DFT results

Formula & Symmetry & Functional & Mean surface energy of the equilibrium shape [J/m²] & Flatness of the equilibrium shape & Elongation of the equilibrium shape & Sphericity of the equilibrium shape & Formation energy of a 5 nm particle [eV per atom] \\
\hline
Ag5 Cd5 Li2 & #156 & r2SCAN+rVV10 & 1.042 & 1 & 1.02 & 0.96 & 0.012 \\